At the DFT-r2SCAN level, amorphous In0.7Sc0.3O1.29N0.14 on Si (remark: a learned potential made the glass; this method failed its lab check) shows a high-frequency dielectric constant of the insulator of 4.558.